Simulation summary

We ran GGA-PBEsol on orthorhombic AgAuHg2I2Te2 (space group Pmc2_1) and found that its formation energy per atom is -0.19 eV per atom.
We ran WC on Ca3Ag3AsP2 (space group P-62m) (remark: doubtful: it includes the strain energy of another functional's geometry) and found that its formation energy per atom is -0.86 eV per atom.
We ran GGA-PBEsol on trigonal La2ScTl9 (space group P-3m1) and found that its theoretical bandgap energy is 0.00 eV.
We ran LDA on a (10-10)-oriented hexagonal C2NbSi surface (space group P6_3mc) (8.2 Å thick) and found that its surface energy σ is 1.82 J/m².